First-principles data

With r²SCAN+U, we obtain for CoFe2O2F4 [P21/c] a volume of 11.2 Å³ per atom. With HSEsol, we obtain for Cs2LaBr5 [Pnma] a calculated band gap of 5.40 eV.